Simulation summary

1. gas-phase ion-pair formation e⁻ + PhCN → C7H4N⁺ (SMILES N#Cc1[c]cccc1) + H⁻ + e⁻, parent molecule: benzonitrile: CCSD(T)//ωB97X-D3(BJ) (remark: not checked against measurements) thermochemical reaction threshold ΔE(0 K) 13.19 eV
2. HNMe2 adsorbed on bare In0.5Ga0.5As(110), molecular adsorbate, areal density 0.69 nm⁻²: rev-vdW-DF2//r2SCAN+rVV10 (remark: the same calculation in r2SCAN+rVV10 missed its lab check; the alloy is an ordered stand-in) energy of adsorption, negative when adsorption is favorable -1.24 eV
3. the gas-phase dissociative ionization e⁻ + AlCl3(NMe3) → AlCl3 + NMe3⁺ + 2 e⁻: B2GP-PLYP-D3(BJ)//ωB97X-D3(BJ) (remark: not checked against measurements) thermochemical reaction threshold ΔE(0 K) 9.64 eV
4. gas-phase dissociative electron attachment e⁻ + SiMe3(OiPr) → SiMe3 + OiPr⁻: PBE0-D3(BJ)//ωB97X-D3(BJ) (remark: not checked against measurements) thermochemical reaction threshold ΔE(0 K) 3.19 eV